Q: What does HISS give for a regular Ga-O bond near the interface of Al2O3 on GaN(0001) (0.1 Å into the amorphous Al2O3 from interface 1, the Ga face, (0001), of GaN against Al2O3, total charge 0, reaction: Ga-O + H2O → Ga-OH + H-O) (remark: one path at one site in one model; an end point may not be fully relaxed; the path dips below its start; not checked against measurements)?
A: The energy difference between final and initial states, E_f − Ei is -0.13 eV.